* (110) Ti3GeC surface (Cmcm, #63), t_film = 12.1 Å: HSE06 density of states within about 0.2 eV of the Fermi energy 0.492 states/eV per atom
* (11-20) GaAl2B2As5 surface (R3m, #160), t_film = 5.6 Å: r²SCAN+D4 (remark: doubtful) work function Φ 5.22 eV